Calculated properties

formula, case, method, "mag. moment on the H (atomic spheres, 1.98 fs) [Bohr magnetons]", "mag. moment on the H (atomic spheres, 4.34 fs) [Bohr magnetons]", "mag. moment on the H (atomic spheres, 7.51 fs) [Bohr magnetons]", "mag. moment on the H (atomic spheres, 11.71 fs) [Bohr magnetons]", "mag. moment on the H (atomic spheres, 18.8 fs) [Bohr magnetons]"
"HCl-treated Si(111) (starting termination of one H per top Si, uptake of 1.7 HCl per nm²)", "recoil ejection of H from the surface, kick along the outward normal to the H atom, which has 1 H-Si bond to the surface and is outermost, 1.15 nm² cell at 0 K, one trajectory after a recoil of 4.131 eV", r²SCAN molecular dynamics, 0.00, 0.00, 0.28, 0.34, 0.37